Ir(CH2CHCH2)(CO)3 + AlCl3 → IrCl(CO)3 + Al(CH2CHCH2)Cl2 (gas-phase ligand exchange) / ωB97X-D3(BJ) / length of the newly formed Ir–Cl bond in the first product: 2.33 angstrom / Ir-Cl Mayer BO (bond formed, product 1): 0.75 / q_Hirshfeld(Ir) in product 1: 0.00 e / Al-C bond length in the second product (bond formed by the reaction): 1.94 angstrom / Mayer bond order of the new Al-C bond in the second product: 1.52 / charge on the aluminum centre in the second product by Hirshfeld partitioning: 0.48 e
pre-reaction complex of the gas-phase protolysis IrCl(CO)3 + N2H4 → Ir(NH2NH)(CO)3 + HCl, S = 0 / ωB97X-D3(BJ) / r(Ir–Cl) of the scissile bond: 2.38 angstrom / iridium-chlorine bond order from Mayer analysis for the bond that the reaction breaks: 0.66 / r(H–N) of the scissile bond: 1.02 angstrom / hydrogen-nitrogen bond order from Mayer analysis for the bond that the reaction breaks: 0.98 / iridium–nitrogen distance for the bond that the reaction forms: 2.38 angstrom / MBO of the Ir–N bond that forms in the reaction: 0.21
gaseous IrCl2(OH), name: dichloro(hydroxo)iridium / ωB97X-D3(BJ) (remark: a ground state's spin is unsure) / distance between the central Ir atom and a coordinating Cl atom: 2.173 angstrom / Ir–O distance: 1.816 angstrom / Cl–Ir–Cl interatomic angle: 112 deg / Cl-Ir-O bond angle: 121 deg